N-decorated O vacancy near the interface of amorphous Al2O3 on amorphous InGaZnO4, 2.0 Å into the amorphous Al2O3 from interface 1; r2SCAN (remark: one site in one model; a lower state of another sort isn't counted; a lower structure may be missing; the defect moves or rebonds away from this site; includes a wider rearrangement of the stack; an unsure charge correction; not checked against measurements); dissociation energy for release of a free N atom, E_F = E_VBM of a-InGaZnO4 5.79 eV; E_b(N) at E_F = midgap of a-InGaZnO4 (vs. free N atom, E_b > 0 means bound) 3.53 eV
N-decorated O vacancy near the interface of amorphous SiO2 on amorphous InGaZnO4, 3.1 Å into the amorphous InGaZnO4 from interface 2; HSE06 (remark: one site in one model; a lower structure may be missing; not checked against measurements); energy released on binding a free N atom, with the defect in charge state +2 both before and after 2.13 eV
V_O–N complex near the a-Al2O3/β-Ga2O3(-201) interface, 0.7 Å into the amorphous Al2O3 from interface 2; HISS (remark: one site in one model; a lower structure may be missing; not checked against measurements); energy released on binding a free N atom, with the defect in charge state +2 both before and after 1.15 eV